Calculated properties

- reaction RuCp2* → Ru(Cp)* + (Cp)* on Ru(0001) precovered with 7.5 NH per nm², in-plane cell area 1.59 nm²: r2SCAN+rVV10//rev-vdW-DF2 (remark: the same calculation in rev-vdW-DF2 missed its lab check on clean surfaces' barriers; the barrier may be too high, as the path starts above the reactants' lowest state; DFT didn't follow the whole path; it binds differently on the clean surface; the clean surface's value is doubtful) transition-state energy relative to that on the clean surface, both referenced to the gas phase 1.00 eV
- gas-phase dissociation AsH(NHMe)2⁺ → AsH(NHMe) + NHMe⁺ (rearranged): ωB97M-V//ωB97X-D3(BJ) (remark: not checked against measurements) dissociation energy D_0 0.62 eV
- bare (110)-oriented molybdenum surface, surface Mo atom (bonded to 10 Mo, and to C of the adsorbate; level with the adsorbate-free surface's top heavy atom; one of 4 alike) beside intact adsorbed Ru(EtCp)2, θ = 0.89 nm⁻²: r2SCAN on r2SCAN+rVV10 geometries (remark: partly dissociated, with a bond stretched by over 18%) Bader effective charge of molybdenum in the ground state 0.13 e, Bader charge on core-ionised Mo, counting the hole's positive charge -0.31 e
- IGZO (InGaZnO₄) in P2/m, Tc at the Ga position, with its cations ordered, net spin 2 μB at charge +2 and 3 μB at charge +1: HISS (remark: a lower electronic state was found; such barriers missed their lab check, and real ones can be far lower) Marcus-theory energy barrier to electron capture, initial charge +2 0.01 eV, height of the crossing point above the initial-state minimum in the configuration coordinate diagram, hole capture at q = +1 0.15 eV, ΔEb for h⁺ capture (Marcus), initial charge state +1 0.11 eV
- amorphous mixed oxide of indium, gallium and zinc in the atomic proportions 5:1:6, O atom (bonded to 1 In and 3 Zn; 3.54 Å from the defect) at an O vacancy (charge +2; the missing O was bonded to 2 In and 1 Zn; nearest metals Zn at 2.1 Å, In at 2.4 Å, In at 2.4 Å, Zn at 3.0 Å and In at 3.3 Å): DFT-r2SCAN (remark: such values missed their lab check; a learned potential made the glass; includes a lasting rearrangement of the glass; the sign means little, as η is near 1) NQCC C_Q for ¹⁷O -2.17 MHz, EFG asymmetry parameter η 0.92
- Si(111) with 100% of its topmost atoms present as Si–H (one H each), gain peak (mostly the Si-H stretch of SiH bonded to three Si) in the infrared difference spectrum (after less before, reacting groups only, field normal to the surface, 20 cm-1 line width) of the step Si-H* + MoO2Cl2 → Si-MoO2Cl* + HCl, in-plane cell area of 1.2 nm²: r2SCAN+rVV10 (remark: not checked against measurements; this method's intensities are noisy on Si and Ge, and weak ones by twofold or more; the product may have lower forms) height-matched single-line IR intensity gained per simulation cell 11 km/mol
- ion-pair production in the gas phase (e + ZrH2Cl2 → ZrHCl2⁺ + H⁻ + e): PBE0-D3(BJ)//ωB97X-D3(BJ) (remark: not checked against measurements) thermochemical threshold at 0 K 9.90 eV
- Si36N22C28H54 model of a-SiCN:H at 39 at% H, reaction Si-N + HBr → Si-Br + H-N of one molecule with one Si-N bond, one representative 1.77 Å bond, attacked Si coordinated by 1 N and 3 C, leaving N by 3 Si at 113° and 119° to that bond: r2SCAN+rVV10 (remark: not checked against measurements; the glass is a bond-switching model; the molecule is no longer intact at the start) energy of the unreacted molecule adjacent to the bond vs. the isolated molecule and guest-free glass -0.50 eV
- Zr in P63/mmc, Mo diffusion via vacancies, on the Zr sublattice, in a pair with one Zr vacancy: DFT-r2SCAN (remark: this method missed its lab check on differences between solutes; a lower path may be missing) activation energy of diffusion with equilibrium vacancies 2.77 eV, activation energy for diffusion with a frozen-in vacancy concentration 0.48 eV
- Ti-site co-substituted BaTiO3 perovskite (1 Sc + 1 Ta, 8-f.u. cell), Cm symmetry, lowest in energy of the configurations tested, zero-stress cell, axes apc ≤ bpc ≤ cpc, single domain at constant strain and 0 K: DFT (LDA) (remark: the same calculation in r2SCAN+rVV10 missed its lab check; the cell is polar, so this may be a frozen ferroelectric's response) minimum principal static relative permittivity 35.4, intermediate principal component of the diagonalized static dielectric tensor 79.5, static dielectric constant κ along the highest-permittivity principal axis 88.9
- 4H-SiC in P63mc, C on Si's site next to interstitial H, 4H polytype, charge 0, Cs symmetry, local vibrational mode: the 3rd highest of 5, a bend or wag of H across its bond to C: DFT-r2SCAN Δω_harm (¹²C→¹³C at defect C) -0.9 cm^-1, isotopic shift Δω in the harmonic approximation (¹³C relative to ¹²C at a site 1.10 Å from the H of the defect) -9.9 cm^-1
- bare C54-TiSi2(001), Si atom (in C8H21N2Si; bonded to H and 2 N, and to Si of the surface) of reacted SiH2(NHtBu)2 (split into C8H21N2Si (on Si and Ti) and H (on Si)), coverage 0.64 per nm²: PBEsol ΔSCF on r2SCAN+rVV10 geometries (remark: its lab check passed, but had no case like this; the thin slab distorts; the surface is metastable, as it has a lower form; other products may be lower) Fermi-referenced Si 2p3/2 XPS binding energy calibrated to a single measured peak 101.16 eV, Si 2p3/2 relative binding energy (substrate line set to zero) 2.00 eV
- monoclinic (P21/c) ZrO2 with Al on 12.5% of the cation sites, Ge on 6.25% of the cation sites and compensating vacancies on 3.12% of the O sites, stress-free, one quasi-random Zr26Al4Ge2O62 cell: r2SCAN+rVV10 average Bader charge of Al 2.59 e, average Bader charge of Zr 2.68 e, average Bader charge of Ge 2.50 e, average Bader charge of O -1.37 e
- the gas-phase dissociative ionization e⁻ + B(CH2SiMe3)Cl2 → B(CH2SiMe3)Cl + Cl⁺ + 2 e⁻: r2SCAN-D4//ωB97X-D3(BJ) (remark: not checked against measurements) thermochemical threshold at 0 K 18.11 eV
- W (110), bare, inhibitor layer of butylsilane (bound by SiH3(nBu) → SiC4H11* + ½ H2), A = 1.48 nm² per cell: rev-vdW-DF2//r2SCAN+rVV10 (remark: r2SCAN+rVV10 missed its lab check on layers' densities and losses; a denser layer of further products may form) incremental reaction energy per molecule from 4 to 4.7 molecules per nm² -1.85 eV
- the Σ27 (552)[1-10] symmetric tilt grain boundary in fcc Rh: PBEsol + Landauer transport (remark: the same calculation in r2SCAN missed its lab check) resistance-area product 0.440 fΩ m², average electron reflection coefficient 49.9 %, area-normalised Landauer conductance, G/A 1.134 ×10¹⁵ S/m²
- an adlayer of atomic F on Si-terminated NbSi2(10-12), 1.53 nm² cell: rev-vdW-DF2 work function of the adsorbate-covered surface at 0.7 per nm² 4.95 eV, Bader net charge per adsorbed species (mean) at 0.7/nm² -0.86 e, work function of the adsorbate-covered surface at 2.0 per nm² 4.92 eV, Bader net charge per adsorbed species (mean) at 2.0/nm² -0.86 e
- CH3NHCH adsorbed on Al/Co-terminated CoAl(110): rev-vdW-DF2 (remark: some starts fell apart, so it may be short-lived) d(C_ads–Co_surf), shortest 1.90 Å, d(C_ads–Al_surf), shortest 2.25 Å, d(N_ads–Co_surf), shortest 2.02 Å, longest C–H bond in the adsorbed species 1.12 Å, longest C–N bond in the adsorbed species 1.48 Å, internal N-H bond length of the adsorbate 1.03 Å
- oxygen-deficient monoclinic HfO2 (P21/c) with Al at a cation fraction of 6.25%, compensating vacancies at 1.56% of the oxygen positions and plane-by-plane dopant filling of contiguous cation planes normal to the polar cell's b axis, no applied stress or strain, modeled with a Hf30Al2O63 cell: DFT-r2SCAN mean static dielectric constant at fixed strain 17.6, lowest eigenvalue of the clamped static dielectric tensor 15.1, intermediate principal clamped static permittivity ε^S 18.0, highest principal static relative permittivity at constant strain 19.7
- the gas-phase reaction Ge(SH)4 → Ge(SH)3 + SH: PBE0-D3(BJ) Ge-S bond distance to the departing ligand in the reactant complex 2.213 Å, total Wiberg-Mayer bond index to the leaving ligand 0.93, compliance-based force constant of the bond that breaks 215 N/m, sum of Bader atomic charges over the leaving ligand in the reactant -0.38 e, De (frozen fragment geometries) 314 kJ/mol
- rhombohedral YOF in R-3m, N_F defect, optimal growth conditions for doping, N at -1.03 eV and F at -5.22 eV on a chemical-potential scale where the pure elements are 0: r2SCAN with HSE06 band edges (remark: not checked against measurements) defect formation energy at the valence band maximum (q = +3) -2.00 eV, defect formation energy at the valence band maximum (q = +2) -0.65 eV, defect formation energy at the valence band maximum (q = +1) 1.38 eV, defect formation energy at the valence band maximum (q = 0) 4.35 eV, defect formation energy at the valence band maximum (q = -1) 6.93 eV, defect formation energy at the valence band maximum (q = -2) 10.19 eV
- a-Al2O3 (7.2 OH/nm²), reaction PH2(tBu) → C4H10P* + H* (by P-H scission, with the H going to the surface's O; PH2(tBu) = (tert-butyl)phosphine), surface cell area 1.11 nm², p = 10 Pa: transition-state theory on ωB97M-V//r2SCAN+rVV10 (remark: r2SCAN+rVV10 missed its lab check on sticking probabilities; a lower path may exist; one patch of a glass that a learned potential made; the slab has a lower form) Arrhenius activation energy Ea with the adsorbed state as initial state, T = 250 °C 1.83 eV, lg(k/s⁻¹) for the reaction starting from the adsorbed state, 250 °C -4.5, log10(k_rev/s⁻¹) at 250 °C 7.2, lg(rf / s⁻¹) per site, reverse reaction excluded, T = 250 °C -9.3
- Si2N2O in Cmc21, Sb on Si's site, charge 0, spin 1/2, about C1 symmetry, nucleus: N with 2 Si at 1.69 Å and 1 Sb at 2.02 Å, 2.02 Å from the atom with the most spin: DD-PBE0 on HSE06 geometries ¹⁴N isotropic hyperfine coupling constant 54.1 MHz, ¹⁴N dipolar HFCC A_dip (A∥ = A_iso + 2A_dip) 11.8 MHz, CQ(¹⁴N) -2.35 MHz, net spin within the atom's Voronoi cell 0.222 electrons
- CCHCCHCO(a) → CHCCHC(a) + CO(a) on the nickel (111) surface: harmonic transition-state theory on optB88-vdW//rev-vdW-DF2 (remark: the same calculation in rev-vdW-DF2 missed its lab check on barriers) log10(kf/s⁻¹) at 200 °C 6.0, log10(kf/s⁻¹) at 300 °C 7.4, log10(kf/s⁻¹) at 400 °C 8.3, base-10 logarithm of the per-site reverse rate constant in s⁻¹ at 300 °C and unit coverages -0.1